formula & space group & functional & r2SCAN gap with the coupling [eV] & experimental value \\
\hline
Li-natrolite (Li$_2$Al$_2$Si$_3$O$_{10}$·2H$_2$O) & - & r²SCAN + spin-orbit coupling & 5.55 & - \\
Cl$_8$CsIn$_3$ & No. 164 & r²SCAN + spin-orbit coupling & 2.91 & - \\
CsGeS$_5$Ta & No. 2 & r²SCAN + spin-orbit coupling & 1.23 & CsGeS5Ta (triclinic): band gap 1.99 eV \\
CdCuGaS$_3$ & No. 8 & r²SCAN + spin-orbit coupling & 0.56 & - \\
Cl$_8$MgRb$_3$Tl$_3$ & No. 166 & r²SCAN + spin-orbit coupling & 3.99 & - \\
CdRb$_2$Se$_4$Sn & No. 121 & r²SCAN + spin-orbit coupling & 2.12 & - \\
RaTe$_2$ & No. 15 & r²SCAN + spin-orbit coupling & 0.49 & - \\
BaCuScSe$_2$Te & No. 63 & r²SCAN + spin-orbit coupling & 0.50 & - \\